Crystal & Symmetry & System & Functional & Remark & Result & expt. \\
\hline
RbSb (rubidium antimonide) & P212121 & (001) slab, 19.1 Å film & optB86b-vdW & - & ionization energy 2.38 eV & - \\
K2S7SeSi2Y2 & P1 & - & evGW@r²SCAN & - & computed band gap 4.78 eV & - \\
La-Sn compound LaSn & Cmcm & (001) slab, 6.6 Å film & HSE06 hybrid DFT & - & work function 3.05 eV & - \\
TiMoC & R3m & (11-20) surface, 4.5 Å film & r2SCAN meta-GGA & - & surface energy 3.18 J/m² & - \\
BaPbHgO2Br2 & Cm & - & DD-r²SCANH & - & computed widest gap near the Fermi level 4.771 eV; computed gap between filled and empty levels 4.771 eV & - \\
Rh-Sn compound RhSn2 & I4/mcm & As-for-Sn substitution, 1 in 16 & HSE06 hybrid DFT & doubtful: it includes the strain energy of another functional's geometry & substitution energy 0.55 eV & - \\
Mg3V2O8 (magnesium vanadium oxide) & Cmce & Pt-for-Mg substitution (site 1 of 2), 1 in 6 & HSE06 hybrid DFT & - & computed widest gap near the Fermi level 1.830 eV; computed gap between filled and empty levels 1.066 eV & undoped Mg3V2O8 (Cmce): optical gap = 3.85 eV (fundamental absorption boundary, optical absorption) \\
KZnP (potassium zinc phosphide) & P63/mmc & Ge-for-P substitution, 1 in 8 & HSE06 hybrid DFT & - & computed gap between filled and empty levels 0.000 eV & - \\
ZrWMoS6 (zirconium tungsten molybdenum sulfide) & Cm & 2D form, 1 layer & r²SCAN+rVV10 & - & ionization energy 6.34 eV & - \\
scheelite-type BiF4Li(001) surface & - & 8.4 Å film & DFT-LDA & - & electron affinity 3.44 eV & - \\
Bi6GeO14Si & C2 & - & SevenNet-l3i5 (machine-learned potential) & - & formation energy -1.36 eV per atom & - \\
rhombohedral BiFeO3 & R3c & Sb-for-Fe substitution, 1 in 8 & DFT (PBEsol) & doubtful: the moment doesn't fit the electron count, so bands are partly filled on this k-mesh & net spin moment of the cell 4.1 μB; largest spin moment on one atom 3.490 μB & - \\
Cu2ZnCl4 & I-42m & (101) surface, 14.2 Å film & DFT (PBEsol) & - & electron affinity 4.04 eV & - \\
Cs2MgCl4 (cesium magnesium chloride) & I4/mmm & (100) slab, 10.1 Å film & DFT (PBEsol) & - & surface energy 0.19 J/m² & - \\
Ca-Ir-Ga compound CaIrGa6 & P4/mmm & - & DFT (PBEsol) & - & density of states within about 0.4 eV of the Fermi level 0.328 states/eV per atom & - \\
fcc H2V & - & - & DFT (PBEsol) & - & density of states within about 0.4 eV of the Fermi level 0.494 states/eV per atom & - \\